First-principles data

PBE+D3(BJ) predicts that monoclinic Re<sub>2</sub>W<sub>3</sub>S<sub>5</sub>Se<sub>5</sub> in Cm has a ⟨d⟩ from the Re site to its 6 NNs of 2.439 angstrom.
r²SCAN+D3(BJ) predicts that monoclinic W<sub>2</sub>Re<sub>2</sub>Se<sub>7</sub>Te in Pm has a ⟨d⟩ from the Re site to its 6 NNs of 2.550 angstrom.